Q: What does r2SCAN give for interstitial H in LaNi4Cd (F-43m)?
A: The binding energy of a single interstitial H atom is 0.50 eV, the relaxation volume Ω_rel of an interstitial hydrogen atom is 3.8 Å³ and the Δμ_tot of the cell upon incorporation of a single H atom is -0.82 Bohr magnetons.

Task: estimate the r2SCAN result for H in an interstitial position in HfMoB₄ (Immm).
Answer: binding energy of a single interstitial H atom -2.17 eV, relaxation volume Ω_rel of an interstitial hydrogen atom 3.1 Å³ and Δμ_tot of the cell upon incorporation of a single H atom 0.00 Bohr magnetons

Task: estimate the PBE result for interstitial H in Pd3Tl (I4/mmm).
Answer: binding energy of a single interstitial H atom 0.50 eV, relaxation volume Ω_rel of an interstitial hydrogen atom 2.1 Å³ and Δμ_tot of the cell upon incorporation of a single H atom 0.00 Bohr magnetons

Q: What does r2SCAN give for H in an interstitial position in TaWSi₄ (C2/m)?
A: The binding energy of a single interstitial H atom is -0.78 eV, the relaxation volume Ω_rel of an interstitial hydrogen atom is 2.4 Å³ and the Δμ_tot of the cell upon incorporation of a single H atom is 0.00 Bohr magnetons.

Q: What does r2SCAN give for H in an interstitial position in Y₃NiGa (C2/m)?
A: The binding energy of a single interstitial H atom is 1.11 eV, the relaxation volume Ω_rel of an interstitial hydrogen atom is 1.4 Å³ and the Δμ_tot of the cell upon incorporation of a single H atom is -0.93 Bohr magnetons.

Task: estimate the r2SCAN result for H in an interstitial position in C14 LuMg₂.
Answer: binding energy of a single interstitial H atom 0.51 eV, relaxation volume Ω_rel of an interstitial hydrogen atom 0.9 Å³ and Δμ_tot of the cell upon incorporation of a single H atom 0.00 Bohr magnetons

Task: estimate the r2SCAN result for H in an interstitial position in Lu₃Zr₇Pt₆ (Amm2).
Answer: binding energy of a single interstitial H atom 0.90 eV, relaxation volume Ω_rel of an interstitial hydrogen atom 0.7 Å³ and Δμ_tot of the cell upon incorporation of a single H atom 0.00 Bohr magnetons

Task: estimate the r2SCAN result for H in an interstitial position in YPt₃ (P6₃/mmc).
Answer: binding energy of a single interstitial H atom 0.36 eV, relaxation volume Ω_rel of an interstitial hydrogen atom 3.6 Å³ and Δμ_tot of the cell upon incorporation of a single H atom 0.00 Bohr magnetons